{"compound": "rearranged form of amorphous HfO2 with F, then modified (added HF: 0.8 per nm²)", "system": "recoil ejection of H from the surface, kick along the outward normal to the H atom, which has 1 H-O bond to the surface and lies 2.64 Å below the highest atom, 1.19 nm² cell at 0 K, one trajectory after a recoil of 7.959 eV", "method": "r2SCAN molecular dynamics", "remark": "a learned potential made the glass", "E_⊥(H) at t = 16.8 fs [eV]": 0.52, "E_⊥(H) at t = 23.24 fs [eV]": 0.27, "E_⊥(H) at t = 29.98 fs [eV]": 0.25}
{"compound": "GaN(10-10), with one F on each top Ga and one H on each top N", "system": "recoil ejection of H from the surface, kick along the outward normal to the H atom, which has 1 H-N bond to the surface and lies 0.65 Å below the highest atom, 0.99 nm² cell at 0 K, one trajectory after a recoil of 5.469 eV", "method": "r2SCAN molecular dynamics", "E_⊥(H) at t = 1.79 fs [eV]": 3.43, "E_⊥(H) at t = 4.33 fs [eV]": 1.35, "E_⊥(H) at t = 8.36 fs [eV]": 0.57, "E_⊥(H) at t = 14.17 fs [eV]": 0.31, "E_⊥(H) at t = 21.49 fs [eV]": 0.22}